1. CdMg2S4Zn (R-3m, no. 166), (11-20) face, 9.2 Å thin film: LAK electron affinity (EA) 3.97 eV